When Rh substituting for Mg in rutile magnesium fluoride in P42/mnm is calculated with DD-RSH-CAM, the shortest Rh–F bond length, q = +2 is 1.85 Å, the rhodium displacement from the lattice site in the +2 charge state is 0.01 Å, the shortest Rh–F bond length, q = +1 is 1.94 Å, the rhodium displacement from the lattice site in the +1 charge state is 0.01 Å, the shortest Rh–F bond length, q = 0 is 2.03 Å and the rhodium displacement from the lattice site in the 0 charge state is 0.01 Å.